First-principles data

With LDA, we obtain for AgCuAl (space group P3m1) (+4.5% shear strain between [1-100] and [11-20]) an average vF of 9.317 10⁵ m/s. Calculations on CoNiSnSi (space group P4mm) with AM05 yield an average vF of 3.296 10⁵ m/s.